Computed values

AgGaSiSe4 [I-4], at 600 K / r2SCAN+rVV10 / median phonon mean free path for heat conduction 28 nm / median phonon group velocity (heat-carrying modes) 1.8 km s⁻¹ / median phonon scattering time for heat-carrying modes 13 ps
ZrCuSiAs [P4/nmm] / r²SCAN / electron–phonon mass-enhancement parameter λ 0.18 / partial λ of the lowest three phonon branches relative to λ_tot 8 % / superconducting T_c 0.00 K / T_c^aniso 0.00 K / γ (with electron-phonon mass enhancement) 1.6 mJ/(K² mol of formula units) / N(E_F) for both spins 0.15 per eV per atom